1. monolayer α-In2Se3 (tetrahedral In down) on TiN(110): r²SCAN+rVV10 with HSE06 band edges (remark: the sheet didn't stay whole; this method failed a lab check: a barrier's change between two contacts, against spectra) Schottky barrier Φn 0.0549 eV, Schottky barrier Φp 1.48 eV
2. RbO (011) contacted by W₂C (111): r²SCAN+rVV10 with HSE06 band edges (remark: this method failed a lab check: a barrier's change between two metals on one substrate) Schottky barrier Φn 2.61 eV, Schottky barrier Φp 0.893 eV